## gaseous CoCp(thf)⁻, quartet, in loosely held pieces, anion of: (cyclopentadienyl)(tetrahydrofuran)cobalt
ωB97X-D3(BJ) results
remark: the ion is at best metastable
distance between the closest pair of cobalt and carbon atoms: 2.362 Å
Co–O distance: 4.814 Å